Simulation summary

Crystal; Symmetry; Case; Theory; Remark; Result
clean, flat face-centered cubic Rh(110) surface; -; 123 Å² surface cell; LAK + Boltzmann transport; the same calculation in r2SCAN missed its lab check; "drift-momentum loss fraction 1 − p on electron scattering (specular = 0) 0.523; Δρ·d per surface, thick-film limit, averaged over current directions 3.11 μΩ cm nm; one surface's contribution to (ρ − ρ_0)d in a thick film with current along [1-10] 2.46 μΩ cm nm; one surface's contribution to (ρ − ρ_0)d in a thick film with current along [001] 3.75 μΩ cm nm; non-specularity 1 − p of electron scattering, unrelaxed geometry (0 if specular) 0.623; Δρ·d per surface, thick-film limit, p = 0 5.95 μΩ cm nm"
a-SiO2 with a surface OH coverage of 4.1 per nm²; -; reaction O-H* + Ru(EtCp)(dmpd) → O-Ru(EtCp)* + Hdmpd (Ru(EtCp)(dmpd) = (2,4-dimethylpentadienyl)(ethylcyclopentadienyl)ruthenium), 1.45 nm² cell; rev-vdW-DF2//r2SCAN+rVV10; "not checked against measurements; one patch of a glass that a learned potential made; the slab has a lower form"; "ΔE_r for forming the adsorbed products from the non-interacting reactants -0.87 eV; reaction energy including product desorption, relative to the separated reactants 0.98 eV; overall reaction energy, separated reactants to separated products (annealed surface) 0.84 eV; desorption energy of the gaseous by-product 1.85 eV"
iridium (111) surface with adsorbed CH3O; -; 1.03 nm² cell; rev-vdW-DF2; a forced packing, past saturation; mean formation energy per adsorbate at 11.6 per nm², referenced to CH4(g), H2O(g) and H2(g) 1.83 eV
SiH3F_ads on molybdenum (321); -; -; RPBE//rev-vdW-DF2; "the same calculation in rev-vdW-DF2 missed its lab check on binding energies; some starts fell apart, so it may be short-lived"; "Gibbs free energy change on adsorption (harmonic) at 200 °C and 10 Pa -0.55 eV; Gibbs free energy change on adsorption (harmonic) at 300 °C and 10 Pa -0.30 eV; Gibbs free energy change on adsorption (harmonic) at 400 °C and 10 Pa -0.05 eV"
a-In–Ga–Zn–O with cation ratio In:Ga:Zn = 2:1:2; -; Ga atom (bonded to 4 O at 1.79 to 1.89 Å), defect-free, quenched sample 4; r²SCAN; "such values missed their lab check; a learned potential made the glass"; "⁷¹Ga QCC (C_Q) 14.0 MHz; η_Q 0.78"
beta-silicon nitride; P6_3/m, No. 176; Si–O defect pair (Si_N–O_i), charge 0, spin 1/2, on the N site with 3 Si at a mean 1.74 Å, about C1 symmetry, nucleus: N with 3 Si at 1.69 to 1.75 Å, 2.9 Å from the atom with the most spin; DD-PBE0 on HSE06 geometries; this charge is never the stable one; "¹⁴N Fermi contact hyperfine constant 9.79 MHz; dipolar hyperfine coupling T of ¹⁴N (A∥ = A_iso + 2T) 2.12 MHz; ¹⁴N nuclear quadrupole coupling constant -1.80 MHz; net spin within the atom's Voronoi cell 0.048 electrons"
Hf0.5Zr0.5O2:La,Al (P21/c monoclinic), La on 6.25% and Al on 6.25% of cation sites, compensating vacancies on 3.12% of O sites; -; stress-free, one quasi-random Hf14Zr14La2Al2O62 cell; r2SCAN+rVV10; not checked against measurements; "shortest cell edge in the pseudocubic setting 5.118 Å; b_pc (a_pc ≤ b_pc ≤ c_pc) 5.199 Å; longest pseudocubic axis 5.287 Å"
the aqueous cleavage of the Si-H bond of SiH(SiH3)2-H (a cluster model of silicon) by HF with acetic acid; -; 3 further explicit waters, etchant at 1 mol/L, its parts already together, associative path; ωB97M-V/SMD//B3LYP-D4; this method missed its lab check; "ΔG(separated reactants → reactant complex) at 25 °C 30.4 kJ mol⁻¹; ΔG_IM relative to the sum of the isolated reactants (adduct intermediate, T = 25 °C) 84.0 kJ mol⁻¹; relative free energy of the product complex (PC) at 25 °C, with the sum of the isolated reactants set to zero -36.1 kJ mol⁻¹"
gas-phase reaction AlBrI⁻ → AlBr + I⁻; -; -; ωB97M-V//ωB97X-D3(BJ); not checked against measurements; dissociation energy at 0 K 1.12 eV
aluminum nitride; -; substitutional Ru impurity at the Al site (Ru_Al), charge +1, no free-carrier scattering, averaged over directions; PBEsol (partly with r2SCAN force constants) + T-matrix and Boltzmann transport; "the same calculation in r2SCAN missed its lab check on dopants that give free carriers; the defect's scattering is probably a little low; from a small supercell, whose images affect the defect strongly"; "k_L (300 K, defect conc. 1e17 cm⁻³) 311 W/(m·K); κ_L at 300 K with 1 × 10¹⁸ defects/cm³ 298 W/(m·K); phononic thermal conductivity at 300 K with 1 × 10¹⁹ defects per cubic centimetre 239 W/(m·K); lattice thermal conductivity (LTC) with 1 × 10^20 defects/cm^3 at T = 300 K 117 W/(m·K); κ_ph (T = 300 K, n_def = 1 × 10²¹ cm⁻³) 34.8 W/(m·K)"
cobalt disilicide; Fm-3m, No. 225; free-standing (111) nanofilm (thickness 3.99 nm), 39 atomic layers, both faces Si-terminated and cut 0.77 Å above the next Co layer, 300 K, current along [10-1]; RPBE on rescaled r2SCAN geometries; not checked against measurements; "ballistic conductance per unit width G/W 37.9 G₀/nm; ballistic conductance per unit cross-sectional area 0.727 ×10¹⁵ S/m²; ballistic conductance per unit area relative to bulk 0.928; conductivity relative to bulk at the same constant relaxation time 0.762"
amorphous oxide of In and Ga in the atomic ratio 1:1; -; "In atom (bonded to 5 O; 2.62 Å from the defect) at an O vacancy holding two H (charge 0; as two H on metals; the missing O was bonded to 1 In and 2 Ga; nearest metals Ga at 1.9 Å, Ga at 2.0 Å, In at 2.2 Å, In at 3.5 Å and Ga at 3.7 Å)"; r²SCAN; "such values missed their lab check, which had only other elements; a learned potential made the glass"; "¹¹⁵In NMR quadrupolar coupling parameter C_Q -274 MHz; η_Q 0.52"
fluorite calcium fluoride; -; substitutional H impurity at the F site (H_F); DD-RSH-CAM; -; "shortest H–F bond length, q = +2 1.10 Å; H displacement from the ideal lattice site, charge state +2 1.44 Å; shortest H–Ca bond length, q = 0 2.37 Å; H displacement from the ideal lattice site, charge state 0 0.01 Å; shortest H–Ca bond length, q = -2 2.46 Å; H displacement from the ideal lattice site, charge state -2 2.23 Å"
amorphous MoO3 with 4.1 OH/nm² (model of the native oxide on Mo); -; "tetrakis(dimethylamido)hafnium adsorbed on a full inhibitor layer of ethanol (bound by EtOH + OH* → C2H5O* + H2O; 3.4 per nm²), less one molecule per cell,, 1.46 nm² cell"; HSE06-D3(BJ)//r2SCAN+rVV10; "not checked against measurements; a structure isn't fully relaxed; one patch of a glass that a learned potential made"; ΔE_ads for the molecularly adsorbed state (negative = stable) -2.26 eV
zinc-blende GaSb; F-43m; Si on Sb's site, charge -1; r²SCAN; -; off-centre shift of silicon relative to the lattice site 0.00 Å
reaction between H3PO4 and SiF(OH)2(OSiF3) in aqueous solution giving SiF3(OP(O)(OH)2) and SiF(OH)3; -; undissociated molecules at 1 mol/L in pure water, no explicit solvent; LC-ωPBE-D3(BJ)/SMD//B3LYP-D4; checked against only a few measurements; Gibbs free energy of reaction at 25 °C 20.3 kJ mol⁻¹
adsorbed SiHF2 on Ni–Si-terminated NiSi(010) (lattice constants ordered b < a < c); -; -; rev-vdW-DF2; -; "minimum Si-Si bond length between adsorbate and surface 2.37 Å; shortest Si–Ni bond length between adsorbate and surface 2.43 Å; shortest H–Ni bond length between adsorbate and surface 1.58 Å; longest F–Si bond in the adsorbed species 1.62 Å; d_Si–H of the adsorbed species 1.66 Å"
a-In–Ga–Zn–O with cation ratio In:Ga:Zn = 5:1:3; -; "O atom (bonded to 3 In; to 3 In and 1 Ga without the defect; 3.08 Å from the defect) at an O vacancy (charge +2; the missing O was bonded to 3 In and 1 Zn; nearest metals In at 2.3 Å, In at 2.7 Å, Zn at 2.7 Å, In at 2.8 Å and In at 3.4 Å)"; r²SCAN; "not checked against measurements; a learned potential made the glass; includes a lasting rearrangement of the glass; without the cell's charged background, about 0.2 eV higher per unit of positive charge; with the core hole its sign may differ"; "O 1s BE shift (initial state only) vs. mean O BE of the defect-free film -0.26 eV; initial-state O 1s core-level binding energy shift relative to the same atom in the defect-free structure -0.23 eV"
Fe; Im-3m; in tension along [111], other stresses relaxed; RPBE; functionals differ widely for this metal; "true stress σ at a tensile strain of 15% 19.4 GPa; true stress σ at a tensile strain of 17.5% 21.3 GPa; true stress σ at a tensile strain of 20% 22.7 GPa; true stress σ at a tensile strain of 22.5% 23.7 GPa"
gas-phase reaction SiF2(OSiH3)⁻ → SiF(OSiH3)⁻ + F; -; -; ωB97M-V//ωB97X-D3(BJ); not checked against measurements; dissociation energy at 0 K 6.59 eV
the gas-phase dissociation Fe(CO) → Fe + CO; -; -; PBE0-D3(BJ)//ωB97X-D3(BJ); "not checked against measurements; a ground state's spin is unsure; the neutral has a lower form"; bond dissociation energy D_0 0.56 eV
isolated Sc⁰–Re⁰ atom pair; -; lowest electronic state found, spin-unrestricted; scalar-relativistic r2SCAN; -; "S² expectation value at an internuclear distance of 1.3 Å 0.00; S² expectation value at an internuclear distance of 1.4 Å 0.00; S² expectation value at an internuclear distance of 1.5 Å 0.00; S² expectation value at an internuclear distance of 1.6 Å 2.01; S² expectation value at an internuclear distance of 1.8 Å 2.03; S² expectation value at an internuclear distance of 2 Å 2.23"
the gas-phase dissociation nBuNH2 → CH3CH2CH2CHNH2 + H; -; parent molecule: butylamine; ωB97M-V//ωB97X-D3(BJ); not checked against measurements; bond dissociation energy D_0 3.86 eV
gaseous SnMe3(NCO); -; name: (isocyanato)trimethyltin; ωB97M-V//ωB97X-D3(BJ); not checked against measurements; "vertical ionization energy 9.84 eV; adiabatic ionization energy 9.19 eV; adiabatic electron affinity EA_ad 0.15 eV; first VDE of the corresponding monoanion 2.04 eV"